DFT results

We ran PBE on Zn12SeSTe10 (No. 1) (remark: doubtful: it includes the strain energy of another functional's geometry) and found that its mixing energy relative to Zn6SeTe5 and Zn6STe5 in the C2 structure is 0.321 meV per atom.